formula, system, theory, remark, result
MgSiO3 with an amorphous structure, "one Ar atom, at one cell's bottleneck, in a ring of 5 Mg, 2 Si and 7 O atoms, centred 1.27 Å from the nearest atom of the undisturbed glass, closest contact Ar to O 2.48 Å", rev-vdW-DF2 on r2SCAN+rVV10 geometries, not checked against measurements; a learned potential made the glass; bonds of the glass change, energy barrier for permeation from the gas phase to the highest saddle point on the most favourable path through the glass 2.90 eV; migration barrier from the lowest-energy site to the highest saddle point on the most favorable path through the glass 2.84 eV
Sc-doped antipolar orthorhombic Pbca Hf0.5Zr0.5O2 with 12.5% Sc on the cation sites and 3.12% charge-compensating O vacancies on the O sites, "coherent with the (111) plane of the polar phase at -2% biaxial strain, in its own most stable orientation, one SQS supercell (Hf14Zr14Sc4O62)", HSE06 on r2SCAN+rVV10 geometries, not checked against measurements, calculated Eg (counting any defect levels) 5.22 eV